r2SCAN gives TmB18C3 (Imm2) a mass density of 3.94 g/cm³ and an energy above the convex hull of competing phases of 56 meV atom⁻¹.

r2SCAN gives cubic perovskite SrCoO3 (Pm-3m) a mass density of 5.88 g/cm³, a cohesive energy Ec of 4.95 eV per atom and a density of states at the Fermi level of 0.517 per eV per atom. Experimentally, it has a density of 5.605 g/cm³ (perovskite, from unit-cell volume).